layer of atomic O on the Si-terminated hexagonal MoSi2(10-11) surface, θ_O = 5.6 atoms/nm²
functional: rev-vdW-DF2
remark: this method missed its lab check on pure metals
average adsorption energy per O atom relative to H2O(g) − H2(g), negative if exothermic: -1.20 eV